- Ba11Fe6O8(AsO4)8 (space group C2/m): r2SCAN+U calculated band gap 2.20 eV